DFT results

DFT-r2SCAN predicts that FeNi5 [C2/m, no. 12] has a maximum magnetic moment on an individual atom of 3.04 μ_B, a J_s of 1.17 T, an absolute DOS spin polarization at E_F of 68 % and a min(E_non-FM) − E_FM of 48 meV per magnetic atom.
revTPSS predicts that Fe3B2 [P4/mbm, no. 127] (remark: the magnetic order is undecided) has a maximum magnetic moment on an individual atom of 2.15 μ_B, a J_s of 1.66 T and an absolute DOS spin polarization at E_F of 18 %.
DFT-r2SCAN gives trirutile copper(II) tantalate a maximum magnetic moment on an individual atom of 0.72 μ_B, a J_s of 0.00 T and a min(E_non-FM) − E_FM of -16 meV per magnetic atom.
DFT-r2SCAN predicts that Mn2Pd7Sn3 [I4/mmm, no. 139] has a maximum magnetic moment on an individual atom of 4.20 μ_B, a J_s of 0.54 T, an absolute DOS spin polarization at E_F of 2 % and a min(E_non-FM) − E_FM of 4 meV per magnetic atom.
DFT-r2SCAN gives cesium ruthenate(VI) [Pnma, no. 62] a maximum magnetic moment on an individual atom of 0.79 μ_B, a J_s of 0.00 T and a min(E_non-FM) − E_FM of -3 meV per magnetic atom.
DFT-r2SCAN gives Ni4Ir [I4/m] a maximum magnetic moment on an individual atom of 0.82 μ_B, a J_s of 0.78 T, an absolute DOS spin polarization at E_F of 70 % and a min(E_non-FM) − E_FM of 44 meV per magnetic atom.
r2SCAN+U+rVV10 gives MgCo4(TeO3)4Cl2 [C2/c, no. 15] a maximum magnetic moment on an individual atom of 2.58 μ_B, a J_s of 0.00 T and a min(E_non-FM) − E_FM of -5 meV per magnetic atom.
DFT-r2SCAN gives ScCoAl [Cmcm, no. 63] a maximum magnetic moment on an individual atom of 1.42 μ_B, a J_s of 0.00 T, an absolute DOS spin polarization at E_F of 0.00 % and a min(E_non-FM) − E_FM of -28 meV per magnetic atom.
r2SCAN+U predicts that Na3Fe(CO3)(PO4) [P21/m] has a maximum magnetic moment on an individual atom of 3.46 μ_B, a J_s of 0.00 T and a min(E_non-FM) − E_FM of -3 meV per magnetic atom.
r2SCAN+rVV10 gives V3Se2 [I4/mmm] (remark: the magnetic order is undecided) a maximum magnetic moment on an individual atom of 1.54 μ_B, a J_s of 0.00 T and an absolute DOS spin polarization at E_F of 0.00 %.
r2SCAN+U predicts that GdCu3Fe4O12 [Im-3, no. 204] has a maximum magnetic moment on an individual atom of 6.93 μ_B, a J_s of 0.00 T and a min(E_non-FM) − E_FM of -161 meV per magnetic atom.
DFT-r2SCAN gives Mn2Zn5 [C2/c, no. 15] a maximum magnetic moment on an individual atom of 3.73 μ_B, a J_s of 0.00 T, an absolute DOS spin polarization at E_F of 0.00 % and a min(E_non-FM) − E_FM of -33 meV per magnetic atom.